AgLa3N3 [#123] by r2SCAN => states at the Fermi level 0.32 per eV per atom
Ni9ScLa2 [#166] by r2SCAN => states at the Fermi level 0.66 per eV per atom
Zr2O [#136] by r2SCAN => states at the Fermi level 0.45 per eV per atom
Zn12Cu5Ba2 [#166] by r2SCAN => states at the Fermi level 0.31 per eV per atom
RhNb2Ti3 [#65] by r2SCAN => states at the Fermi level 1.05 per eV per atom
Pu4C2Br5 [#12] by r2SCAN+rVV10 => states at the Fermi level 0.43 per eV per atom
Al2Zn4Mg [#139] by r2SCAN => states at the Fermi level 0.27 per eV per atom
PdBiSb [P21/m] by r2SCAN+rVV10 => states at the Fermi level 0.44 per eV per atom
Ir2Ni4Co [#12] by r2SCAN => states at the Fermi level 0.87 per eV per atom
AgMg2Ba2 [#15] by r2SCAN => states at the Fermi level 0.87 per eV per atom
AlAg2Mg3 [#123] by r2SCAN => states at the Fermi level 0.26 per eV per atom
PtTi2ScN [#140] by r2SCAN => states at the Fermi level 0.29 per eV per atom
Ga8In3Ca3 [#71] by r2SCAN => states at the Fermi level 0.30 per eV per atom
Rh3MgY2Ge4 [#115] by r2SCAN => states at the Fermi level 0.51 per eV per atom
Sr3LaPt2 [C2/m] by r2SCAN => states at the Fermi level 0.56 per eV per atom
Bi4Pt2Sr [#136] by r2SCAN+rVV10 => states at the Fermi level 0.47 per eV per atom
A7 elemental antimony by r2SCAN+rVV10 => states at the Fermi level 0.074 per eV per atom
ordered Ba0.5Sr0.5In [#225] by r2SCAN => states at the Fermi level 0.57 per eV per atom
Ga4CoY [#63] by r2SCAN => states at the Fermi level 0.32 per eV per atom
V4CSe5 [C2/m] by r2SCAN => states at the Fermi level 0.25 per eV per atom
GaRu6Hf5 [#71] by r2SCAN => states at the Fermi level 0.20 per eV per atom
Rh3Co2La2B4 [#69] by r2SCAN => states at the Fermi level 0.37 per eV per atom
Zn3Mg9Sr [#12] by r2SCAN => states at the Fermi level 0.36 per eV per atom
CuNi2Ti [#59] by r2SCAN => states at the Fermi level 0.51 per eV per atom
Ti13Te24 [#2] by r2SCAN+rVV10 => states at the Fermi level 0.51 per eV per atom
V2MnLi3Se6 [#12] by r2SCAN => states at the Fermi level 0.23 per eV per atom
YRu4B4 [I41/acd] by r2SCAN => states at the Fermi level 0.77 per eV per atom
LaGeSi [#74] by r2SCAN => states at the Fermi level 0.47 per eV per atom
PtPd4MnP [#123] by r2SCAN => states at the Fermi level 0.26 per eV per atom
Al2MoTi5 [#139] by r2SCAN => states at the Fermi level 0.47 per eV per atom
In8Ag4La [#139] by r2SCAN => states at the Fermi level 0.36 per eV per atom
RbNi4As3 [P4/mmm] by r2SCAN => states at the Fermi level 0.61 per eV per atom